Simulation summary

1. ordered Mg0.5Zn0.5O (P4/mmm): DFT (LDA) (remark: doubtful: it includes the strain energy of another functional's geometry) mixing enthalpy with respect to Fm-3m MgO and Fm-3m ZnO -8.842 meV per atom